Within r²SCAN, Zr2Cr3Si (Cmcm) is found to have a net magnetic moment μ of 0.4 Bohr magnetons per atom.
Within r²SCAN+rVV10, HgBiSb (No. 11) is found to have an average net Bader charge per Hg atom of -0.11 e, an average net Bader charge per Bi atom of 0.12 e and an average net Bader charge per Sb atom of -0.01 e.
MgMnSn (No. 62) was studied in HSE06, where its theoretical bandgap equals 0.0 eV.
Within r²SCAN+rVV10, C16H18N4Na2O12V2 (P-1) is found to have a first-neighbor distance r(Na–O) of 2.27 Å.
Ti₈CN₇ (No. 225) was studied in r²SCAN, where its optical reflectivity R at 450 nm equals 22 %, its optical reflectivity R at 550 nm equals 45 %, its optical reflectivity R at 633 nm equals 79 % and its optical reflectivity R at 650 nm equals 82 %.
NaAg₃TiS₄ (No. 215) was studied in r²SCAN, where its electron band mass equals 2.20 m₀.
La₂FeN₃ (No. 71) was studied in HSE06, where its theoretical min. direct gap equals 1.13 eV.
La6AlSb2 (P-62m) was studied in r²SCAN+rVV10, where its formation energy per atom equals -0.8 eV atom⁻¹.
Within r²SCAN, strontium yttrium oxide (SrY₂O₄) (No. 63) is found to have a C11 of 273 GPa, a C12 of 65.9 GPa, a C13 of 56.9 GPa, a C22 of 229 GPa, a C23 of 103 GPa and a C33 of 202 GPa.
platinum(II) sulfate (PtSO₄) (No. 72) was studied in r²SCAN+rVV10, where its platinum 5d occupation number per atom equals 8.4, its centroid of the occupied Pt 5d PDOS (E_VBM = 0) equals -1.55 eV, its sulfur 3p occupation number per atom equals 1.3, its centroid of the occupied S 3p PDOS (E_VBM = 0) equals -8.20 eV, its oxygen 2p occupation number per atom equals 4.8 and its centroid of the occupied O 2p PDOS (E_VBM = 0) equals -5.11 eV.
ZrTi₂In₅ (No. 139) was studied in r²SCAN, where its atomic volume equals 21 Å3/atom.
Within r²SCAN+U, Bi₂CoPd₃O₈ (No. 2) is found to have a L* value of 60, a CIELAB red-green coordinate a* of 1, a CIELAB b* (+ yellow, − blue) of -4 and a colour coordinate C* (CIELAB) of 4.
Within HSE06, K₂UMoO₆ (No. 139) is found to have a max abs(m) in Mo atomic spheres of 1.00 μ_B.
NaHgGaF₆ (No. 163) was studied in r²SCAN, where its electron band mass equals 0.66 m₀.
Li₂BaP₂O₇ (No. 15) was studied in r²SCAN, where its mean Bader basin volume V_Bader of Li equals 3.1 Å^3, its mean Bader basin volume V_Bader of Ba equals 24.1 Å^3, its mean Bader basin volume V_Bader of P equals 2.8 Å^3 and its mean Bader basin volume V_Bader of O equals 16.2 Å^3.
Within r²SCAN+rVV10, Mo₃Te₂Se₂S₂ (No. 156) is found to have a theoretical density of 6.45 g/cm^3.
Within r²SCAN+rVV10, lead chloride iodide (PbICl) (No. 62) is found to have a conduction-band effective mass along a of 0.36 m₀, an electron effective mass m_e* along the b direction of 0.38 m₀ and an effective mass of electrons along the crystallographic c axis of 0.65 m₀.
Co₂FeAl (No. 123) was studied in r²SCAN, where its electric field gradient V_zz at Al equals -0.44 ×10²¹ V/m², its EFG asymmetry parameter η at the Al site equals 0.00, its Al NQCC (absolute value) equals 1.56 MHz and its highest Al NQR frequency equals 0.469 MHz.
Within r²SCAN, Ra₂PbTeO₆ (No. 225) is found to have an atomic volume of 17 Å3/atom.
CaCu₈P₄ (No. 87) was studied in r²SCAN, where its optical reflectivity R at 450 nm equals 45 %, its optical reflectivity R at 550 nm equals 44 %, its optical reflectivity R at 633 nm equals 41 % and its optical reflectivity R at 650 nm equals 40 %.
Ca₅YS₆ (No. 12) was studied in r²SCAN (remark: metallic, and in good metals electrons carry most of the heat), where its bulk-to-shear modulus ratio equals 1.43, its v_l equals 6.62 km/s, its transverse elastic wave velocity v_t equals 3.98 km/s, its mean sound velocity v_m equals 4.41 km/s, its Debye characteristic temperature equals 464 K and its κ_min equals 1.0 W m⁻¹ K⁻¹.
Mg₃Ni₄Sn₂ (No. 164) was studied in r²SCAN, where its shear elastic modulus equals 48.8 GPa, its Young modulus equals 127 GPa, its ν equals 0.31, its theoretical density equals 6.77 g/cm^3, its bulk modulus of elasticity equals 109 GPa and its Ranganathan–Ostoja-Starzewski anisotropy index equals 2.0.
Y3ScSb2 (Immm) was studied in r²SCAN+rVV10, where its bulk modulus equals 67 GPa.
Hf₂O (No. 58) was studied in r²SCAN, where its real part of the relative permittivity at 633 nm equals 5.7 and its absorptive part ε_2 of the complex permittivity for 633 nm light equals 14.